## Cl2 adsorbed on Si(110), with one H on each top Si atom, coverage 0.80 per nm², reacted: split into 2 × Cl (on Si), 1 Cl-Cl bond opened
RPBE-D3//r2SCAN+rVV10 results
remark: not checked against measurements; other products may be lower
reactive adsorption energy from the gas (negative if exothermic): -2.98 eV

## initially bare amorphous HfO2, after replacing 0.8 O per nm² by S, 1.20 nm² cell
r2SCAN+rVV10 results
remark: one patch of a glass that a learned potential made
highest occupied level of the slab's upper half (relative to vacuum): -6.91 eV
lowest unoccupied level of the slab's upper half (relative to vacuum): -2.83 eV

## cubic Au2TiAl in Fm-3m, no. 225
DFT-r2SCAN results
remark: not checked against measurements; the lattice has imaginary phonons at 295 K in one or more functionals
Fermi surface area summed over both spins: 22.9 Å⁻²
mean Fermi velocity: 5.84 ×10⁵ m/s
density of states at the Fermi level: 0.420 states/(eV atom)

## Ni at the Σ11 (113)[1-10] symmetric tilt grain boundary in fcc Cu, one solute atom per 0.85 nm²
RPBE results
remark: only its sign in r2SCAN was checked against measurements
Rice-Wang change in the work of separation per solute atom (negative if embrittling) (solute at its most stable site on either fracture surface): -0.03 eV

## pair of neutral P and Tc atoms in vacuum, lowest electronic state found, classical scattering, repulsive part of the potential, vs. center-of-mass energy
scalar-relativistic MP2 results
remark: not checked against measurements
momentum-transfer cross section (at 100 eV): 3.68 Å²
momentum-transfer cross section (at 300 eV): 2.30 Å²
momentum-transfer cross section (at 1000 eV): 1.15 Å²
momentum-transfer cross section (at 3000 eV): 0.555 Å²

## β-Si3N4 in P63/m, P on Si's site next to interstitial H, net spin 0 μB at charge +2 and 1 μB at charge +1, in a metastable form at charge +1
DFT-HSE06 results
remark: one charge is never the lowest (negative U); the pair isn't bound at some charges; such values missed their lab check
relaxation energy (charge +2, from the geometry of charge +1): 1.92 eV
Huang Rhys factor (charge +2, from the geometry of charge +1): 31
effective phonon energy (charge +2, along the +2/+1 configuration coordinate): 57 meV
effective phonon energy (charge +1, along the +2/+1 configuration coordinate): 50 meV
emission width at 0 K (hole capture at charge +1): 0.82 eV

## Ti-doped InGaZnO4 (R3m, 25% of Ga sites substituted, 3.1×10²¹ cm⁻³), gallium and zinc occupying different crystal layers, neutral dopant superlattice, r2SCAN cell parameters of the undoped host, SOC excluded
DFT-r2SCAN results
remark: not checked against measurements; dopant states pin the Fermi level, so the carrier count is an estimate
mean energy of the lowest majority-spin Ti d level in the conduction band (above the valence band edge): 3.48 eV
bottom of the lowest majority-spin Ti d level in the conduction band (above the valence band edge): 3.32 eV
top of the lowest majority-spin Ti d level in the conduction band (above the valence band edge): 3.50 eV
filling of the lowest majority-spin Ti d level in the conduction band: 43 %
share on Ti of the lowest majority-spin Ti d level in the conduction band: 77 %

## SiMe3(NMe2) adsorbed on GaN(0001), with OH on three in four of the top Ga atoms and H2O on the rest, not dissociated, surface concentration 0.95E14 cm-2
RPBE-D3//r2SCAN+rVV10 results
remark: not checked against measurements; the slab has an unscreened polarization field; the surface is metastable, as it has a lower form; at best metastable, as a reacted form is lower in r2SCAN+rVV10
adsorption energy (negative if bound): -0.59 eV

## Al substituting for one Si atom at a depth of 4.4 Å in Si-terminated tetragonal WSi2(112)
rev-vdW-DF2 results
height of Al above the clean surface's top atoms: -4.38 Å
displacement of Al from the lattice site: 0.03 Å
distance from Al to the nearest Si: 2.62 Å
distance from Al to the nearest W: 2.64 Å
Bader charge of Al: 1.78 e
largest displacement of a host atom: 0.26 Å

## the gas-phase ligand exchange Ir(acac)(CO)2 + SiH2Cl2 → IrCl(CO)2 + SiH2ClOC(CH3)(CHC(CH3)(O)), acac: acetylacetonate
transition-state theory with Eckart tunneling on PBE0-D3(BJ)//ωB97X-D3(BJ) results
remark: not checked against measurements
log10 of the rate constant in cm³ molecule⁻¹ s⁻¹ (100 °C, high-pressure limit): -27.3
log10 of the rate constant in cm³ molecule⁻¹ s⁻¹ (200 °C, high-pressure limit): -24.7
log10 of the rate constant in cm³ molecule⁻¹ s⁻¹ (300 °C, high-pressure limit): -23.0
log10 of the rate constant in cm³ molecule⁻¹ s⁻¹ (400 °C, high-pressure limit): -21.8

## bare W(110), C atom (in C6H5CoO; bonded to H, 2 C and Co; one of 5 alike) of reacted CoCp(CO)2 (split into C6H5CoO (on W) and CO (on W)), coverage 0.88 per nm²
RPBE ΔSCF on r2SCAN+rVV10 geometries results
remark: not checked against measurements; other products may be lower
core-level C 1s binding-energy shift (relative to C bonded to H, 2 C and Co in gaseous CoCp(CO)2, after adding the adsorbate-free surface's work function): -1.55 eV

## the gas-phase dissociation SiCpH3 → SiH3 + Cp
CCSD(T)//ωB97X-D3(BJ) results
remark: not checked against measurements
bond dissociation energy at 0 K: 3.02 eV

## formation of P(O)(OH)2(OGe(OH)3) and H2O from H3PO4 and Ge(OH)4 in water, in pure water, 1 M undissociated molecules, continuum solvation only
ωB97M-V/SMD//B3LYP-D4 results
remark: checked against only a few measurements
Gibbs energy of reaction at 25 °C: 6.2 kJ/mol
electronic energy of reaction: -13.4 kJ/mol

## a-Al2O3 (7.2 OH/nm²), reaction O-H* + MoCl5 → O-MoCl4* + HCl at a full inhibitor layer of methanethiol (bound by MeSH + OH* → CH3S* + H2O; 4.5 per nm²), lateral cell area: 1.11 nm²
r2SCAN+rVV10 results
remark: one patch of a glass that a learned potential made; the slab has a lower form
reacting H-Cl distance at the transition state: 1.45 Å
reacting Mo-O distance at the transition state: 1.91 Å
reacting O-H distance at the transition state: 1.33 Å
reacting Mo-Cl distance at the transition state: 2.86 Å

## rutile TiO2 with 2 Y for Ti and 2 F for O in 8 formula units, lowest arrangement found, stress-free, space group P1, the ideal rutile cell's axes a ≤ b
DFT (LDA) results
remark: the same calculation in PBEsol on the r2SCAN+rVV10 structure missed its lab check; the rutile cell is partly reconstructed
optical permittivity along a: 4.97
optical permittivity along b: 5.18
optical permittivity along c: 5.94

## greenockite (cadmium sulfide), point defect Al_{i}
DD-RSH-CAM results
remark: a further charge may be stable; a lower state may be missing; this method missed its lab check
lowest stable charge: 0.00 e

## c-indium oxide, C_{O}–N_{O} complex, charge +3, C1 symmetry, local vibrational mode: the highest of 7, shared by the defect's C and N
HSE06 at r2SCAN's lattice results
remark: its lab check passed, but had no case like this
harmonic wavenumber: 1560 cm-1

## Al–CH3CH(CH2)CH3 bond cleavage in Al(CH3CH(CH2)CH3)(Cp)* to give Al(Cp)* and CH3CH(CH2)CH3* on the Al/Ni-terminated (110) surface of NiAl
rev-vdW-DF2 results
remark: this method missed its lab check
activation barrier from the adsorbed reactant: 0.36 eV

## short-circuited W(110)/Pca2_1-Hf0.5Zr0.5O2(001)/W(110) heterostructure, up-polarized monodomain film of 8 cation planes, chemically ordered, abrupt contacts, mismatch taken up by straining the bcc W, cubic fluorite as the zero of P, top contact with a complete Y layer replacing the outermost cations and 1/2 O missing per cation replaced
PBEsol on r2SCAN+rVV10 geometries results
remark: the same calculation in HSE06 missed its lab check
electron barrier (interface that the polarization points away from): 1.19 eV
electron barrier (interface that the polarization points toward): 0.85 eV
hole barrier (interface that the polarization points away from): 2.83 eV
hole barrier (interface that the polarization points toward): 3.17 eV

## monoclinic InGaZnO4 (IGZO) in P2/m, no. 10, W_{In}–Zn_{Ga} complex, cation-ordered structure, lowest-energy configuration for each charge state
DFT-r2SCAN results
remark: the supercell may bias an open shell's anisotropy; not checked against measurements
slope of the formation energy with tensile biaxial strain in the (001) plane (charge 0): 8 meV/%
slope of the formation energy with tensile strain under uniaxial stress along [100] (charge 0): -8 meV/%

## COOH* → CO2* + H* step on the Si-terminated IrSi(011) slab (axes b < a < c)
optB88-vdW//rev-vdW-DF2 results
remark: not checked against measurements
reaction energy (each species adsorbed separately): -0.11 eV

## Rh in Fm-3m, 1/2⟨110⟩ edge dislocation, Burgers vector 1/2⟨110⟩, line along ⟨112⟩, glide plane (111), dipole array with cores 24 Å apart
DFT-PBEsol results
remark: not checked against measurements; includes a splitting whose width the cell sets
core energy (core radius b): 0.247 eV/Å

## interstitial H at the Σ9 (221)[1-10] STGB in RuAl (CsCl type), area per solute atom of 0.80 nm²
DFT-r2SCAN results
remark: not checked against measurements
segregation energy from an interstitial site in bulk RuAl (negative if bound) (most stable site): -0.44 eV

## fluorinated (-111) facet of m-ZrO2 carrying 18.0 F per square nanometre, reaction Zr* + 4 F* + PMe3(g) → Zr vacancy + ZrF4(PMe3)(g) at a top Zr atom (originally bonded to already come out onto the surface, 6.4 Å from its site, and has 6 F), reconstructed surface, 1.33 nm² cell
RPBE//r2SCAN+rVV10 results
remark: not checked against measurements; the surface has many rebuilt forms, and lower ones may exist; the surface is metastable, as it has a lower form
overall reaction energy per atom removed: 0.39 eV

## wurtzite AlN alloyed with Er at 25% of the cation sites, zero external stress, random alloy modelled by one Al36Er12N48 SQS
r2SCAN+rVV10 results
remark: not checked against measurements
lattice constant a: 3.274 Å
lattice constant c: 5.107 Å

## polar orthorhombic (Pca21) ZrO2 with Ce on 6.25% of the cation sites, (001) film at 0% biaxial strain, one quasi-random Zr30Ce2O64 cell, single domain, axis 1 the long one and 3 along the polarization as counted from fluorite
DFT-PBEsol results
remark: not checked against measurements
elastic constant C11: 352 GPa
elastic constant C22: 370 GPa
elastic constant C33: 359 GPa
elastic constant C23: 128 GPa
elastic constant C13: 114 GPa
elastic constant C12: 145 GPa

## amorphous In-Ga-Zn-O (In:Ga:Zn = 1:1:2), Ga atom (bonded to 4 O; 3.75 Å from the defect) at an O vacancy holding one H (charge -1; as H on metal; the missing O was bonded to 2 Ga and 1 Zn; nearest metals In at 1.8 Å, Zn at 2.1 Å, Ga at 2.7 Å, In at 3.0 Å and Ga at 3.1 Å)
LAK on r2SCAN geometries results
remark: such values missed their lab check; a learned potential made the glass; it may ionize in a larger cell; metals trap two of the electrons, and in HSE06 such forms are almost never as stable as charge +1; the sign means little, as η is near 1
quadrupole coupling C_Q of ⁷¹Ga: 16.6 MHz

## HfO2:Ti (Pca2₁, Ti on 18.8% of cation sites), zero external stress, random alloy modelled by one Hf26Ti6O64 SQS
DFT-r2SCAN results
mean static permittivity (at fixed strain): 31.3
static permittivity along the long axis a (at fixed strain): 23.7
static permittivity along b (at fixed strain): 35.4
static permittivity along the polar axis c (at fixed strain): 34.7

## Si2H6* dissociation into SiH3SiH2* and H* on the Si-terminated (112) surface of tetragonal MoSi2 with 19.4 preadsorbed Mo atoms per nm², simulation cell of 1.24 nm² in the surface plane
harmonic transition-state theory on RPBE//rev-vdW-DF2 results
remark: the surface itself rearranges; the layer rearranges into a lower form than its reference; an adsorbed state may be short-lived; it may split as it lands; only an estimate, as no saddle converged
log10 of the forward rate constant in s⁻¹ (200 °C): 12.9
log10 of the forward rate constant in s⁻¹ (300 °C): 13.0
log10 of the forward rate constant in s⁻¹ (400 °C): 13.0

## interstitial H near the interface of amorphous HfO2 on amorphous InGa3Zn2O8, 3.3 Å into the amorphous InGa3Zn2O8 from interface 2, bonded to 1 O at charge +1, bonded to 1 O at charge -1
HISS results
remark: one site in one model; one charge is only metastable; includes a wider rearrangement of the stack; the H stays a proton, with its electrons on the stack's own atoms; not converged with the cell's size; a charge may be bound only by the small cell; its depth differs with its charge; the same calculation in HSE06 missed its lab check
transition level above valence band of amorphous InGa3Zn2O8 (+1/0): 5.19 eV

## non-crystalline In-Zn oxide of metal composition In:Zn = 1:3, 18 In atoms, defect-free, melt-quenched sample 1
DFT-r2SCAN results
remark: such values missed their lab check, which had only other elements; a learned potential made the glass
mean size of the quadrupole coupling C_Q of ¹¹⁵In (over all): 200 MHz
mean size of the quadrupole coupling C_Q of ¹¹⁵In (over the 8 bonded to 5 O): 214 MHz
mean size of the quadrupole coupling C_Q of ¹¹⁵In (over the 9 bonded to 6 O): 193 MHz

## 2H-tungsten disulfide, point defect Cu_{i}, at the chemical-potential limit giving the lowest formation energy, Δμ(Cu) = 0 eV (elemental reference)
r2SCAN+rVV10 with HSE06 band edges + a hydrogenic model with r2SCAN's band mass results
remark: a lower state may be missing; not checked against measurements
formation energy with Fermi level at valence band top (charge 0): 1.97 eV